Calculated properties

H interstitial in amorphous In-Ga-Zn-O (In:Ga:Zn = 10:1:1), N = 177 atoms, sample 6 by HISS (remark: a learned potential made the glass; the activation energy is too high, to judge by measurements) -> long-range E_m from the lowest-energy site in the +1 charge state 1.51 eV
H interstitial in amorphous In-Ti-O (In:Ti = 5:1), N = 155 atoms, sample 6 by HSE06 (remark: a learned potential made the glass; the activation energy is too high, to judge by measurements on In-Ga-Zn oxides) -> long-range E_m from the lowest-energy site in the +1 charge state 1.41 eV